## GaCrO3 in R32, rhombohedral
r²SCAN+U results
density: 5.81 g/cm³
energy above competing phases: 24 meV/atom

## ordered SnSe0.5S0.5 in Pmc21, orthorhombic
r²SCAN+rVV10 results
density: 5.58 g/cm³
energy above competing phases: 5 meV/atom
cohesive energy: 3.67 eV/atom

## ScGaN2 in Pna21
r2SCAN results
density: 4.64 g/cm³
energy above competing phases: 188 meV/atom
cohesive energy: 5.34 eV/atom

## bismuth monotelluride in R-3m, rhombohedral
r2SCAN results
density: 7.77 g/cm³
energy above competing phases: 99 meV/atom
cohesive energy: 2.41 eV/atom
states at Fermi level: 0.42 per eV per atom
measured: BiTe (tsumoite, hexagonal, P-3m1): density 8.16 g/cm³